Computed values

Formula, Space group, System, Theory, Remark, Work function [eV], measured
niobium palladium silicide (Nb2PdSi2), "P4/mbm, no. 127", "(100) slab, d_slab = 12.8 Å", r2SCAN, -, 3.76, -
Ta-Fe-Zn compound Ta4FeZn, "P4/mcc, no. 124", "(101) slab, d_slab = 7.8 Å", r2SCAN, -, 4.40, -
TaRuCoZn, F-43m, "(110) surface, 8.5 Å film", PBEsol, -, 4.72, -
Ti-Nb-Pt compound Ti4Nb3Pt2, -, "slab model of the (10-10) surface, about 8 Å thick, orientation given in the ordered crystal's axes, with nickel in place of the outermost platinum", PBEsol, -, 3.86, -
Au (311), "Im-3m, no. 229", d_slab = 6.4 Å, HISS, -, 5.14, Au (phase not stated): work function 5.1 eV (clean surface in vacuum)
hafnium nickel silicide (HfNiSi), "R-3m, no. 166", "(10-11) slab, d_slab = 7.0 Å", HSE06, -, 3.98, -
nickel tin antimonide (Ni2SnSb), "P-6m2, no. 187", "(11-20) slab, d_slab = 3.9 Å", LDA, -, 4.72, -
Nb-Cu compound Nb6Cu7, "R-3m, no. 166", "(10-11) slab, d_slab = 12.6 Å", HISS, -, 3.82, -
ScAg8, I4/mmm, "(110) surface, 6.1 Å film", r2SCAN+SOC, -, 4.25, -
Fe-Pt-Ni compound Fe3Pt2Ni5, "P4/mmm, no. 123", "(110) slab, d_slab = 3.7 Å", PBEsol, -, 5.03, -
Co1 P1 S1 (010), "Pmn21, no. 31", d_slab = 8.7 Å, mBEEF, doubtful, 5.39, -
Pt4Ni, I4/m, "(110) surface, 4.3 Å film", LDA, doubtful, 5.77, -